HSE06 (relaxed in HSE06) run on an O vacancy holding two H in amorphous InGaZnO4, Fermi level at the conduction band minimum, against ½O2 and ½H2 (remark: a learned potential made the glass; not checked against measurements) finished: standard deviation over sites of the formation energy (charge +2) = 0.40 eV